First-principles data

When a (110)-oriented monoclinic Sc2Sr2O5 surface (C2/m, no. 12) (7.7 Å film) is calculated with HSE, the calculated Eg (direct) is 3.942 eV.